Computed values

According to DFT-PBEsol, IrB (100) (space group P4/nmm, no. 129) (thickness t = 8.5 Å) has a γ_surf of 2.66 J/m^2.
At the rev-vdW-DF2 level, the (10-10) surface of La4AsTe3 (space group R-3m) (5.1 Å film) (remark: doubtful: it includes the strain energy of another functional's geometry) shows a γ_surf of 0.84 J/m^2.
At the DFT (r2SCAN) level, the (010) surface of KCaBrI2 (space group P21/m) (9.1 Å film) shows a γ_surf of 0.21 J/m^2.
At the r²SCAN+SOC level, Rh4MgGe6 (001) (space group I-42m, no. 121) (thickness t = 9.0 Å) (remark: doubtful: it includes the strain energy of another functional's geometry) shows a γ_surf of 1.37 J/m^2.
According to hybrid DFT (HSE06), the (101) surface of LaNi4Ge2 (space group I4/mcm) (7.8 Å film) (remark: doubtful: it includes the strain energy of another functional's geometry) has a γ_surf of 1.49 J/m^2.
According to HSE12s, PtZrSi (10-10) (space group P63mc, no. 186) (thickness t = 10.9 Å) (remark: doubtful: it includes the strain energy of another functional's geometry) has a γ_surf of 2.10 J/m^2.
According to DFT-PBEsol, ZnSe (100) (space group Pmmn, no. 59) (thickness t = 6.0 Å) has a γ_surf of 0.39 J/m^2. In experiments on ZnSe (F-43m), the surface energy is 0.6 J/m² ((110) face, fracture energy, fracture experiments).
At the hybrid DFT (HSE06) level, SnPbSe2 (11-20) (space group R-3m, no. 166) (thickness t = 4.3 Å) (remark: doubtful: it includes the strain energy of another functional's geometry) shows a γ_surf of 0.14 J/m^2.
According to DFT-PBEsol, the (110) surface of β-cristobalite-type GeO2 (space group I-42d) (5.4 Å film) has a γ_surf of 1.51 J/m^2.
At the DFT (r2SCAN) level, CaNaClBr2 (100) (space group Cmcm, no. 63) (thickness t = 6.2 Å) shows a γ_surf of 0.37 J/m^2.
According to DFT-PBEsol, ZnCo3 (10-10) (space group R-3m, no. 166) (thickness t = 4.3 Å) has a γ_surf of 2.30 J/m^2.
At the r²SCAN+SOC level, Ga5Sr (11-20) (space group P6/mmm, no. 191) (thickness t = 6.8 Å) (remark: doubtful: it includes the strain energy of another functional's geometry) shows a γ_surf of 0.58 J/m^2.